DFT results

indium(I) iodide (Cmcm) was studied in GGA-PBE, where its B0 equals 11 GPa.

Within GGA-PBEsol, Ge3Sn (P3m1) is found to have a heat of formation of 0.05 eV/atom.

Within GGA-PBE, LiAgSn (P6_3/mmc) is found to have a volume per atom of 20.2 Å³/atom.

Within r2SCAN+rVV10, SnMoSeTe3 (P3m1) is found to have a mean density of states in a window of roughly ±0.2 eV centred on EF of 0.350 states/eV per atom.

SrFe2B2O7 (R32) was studied in r²SCAN, where its magnetic moment per atom equals 0.00 μB per atom.

SiSn (P6_3mc) was studied in PW91, where its heat of formation equals 0.17 eV/atom.

Within GGA-PBEsol, a sheet of vanadium(III) oxybromide is found to have an electron work function of 4.93 eV.

TiTaSi4 (F222) (+2% biaxial strain in the (010) plane) was studied in GGA-PBEsol, where its mean density of states in a window of roughly ±0.2 eV centred on EF equals 0.278 states/eV per atom, its energy difference ΔE with respect to the unstrained lattice equals 16.27 meV per atom and its avg. in-plane stress (+ = tension) equals 9.047 GPa.

Within Stillinger-Weber (force field), Zn2SSe (P6_3mc) is found to have a volume per atom of 21.4 Å³/atom.

Within PET-OMAD-S (machine-learned potential), In2Ga3As5 (Imm2) (-2.4% (001) biaxial strain) is found to have an energy difference ΔE with respect to the unstrained lattice of 7.743 meV per atom and an avg. in-plane stress (+ = tension) of -2.142 GPa.

Within HSEsol, La2FeAlO6 (P4/mmm) (remark: doubtful) is found to have a largest on-site spin moment of 1.740 μ_B.

Within PET-OMAD-S (machine-learned potential), tetragonal platinum(II) sulfide (+1% (100) biaxial strain) (remark: without LO-TO splitting) is found to have an ω_max(Γ) of 451 cm⁻¹.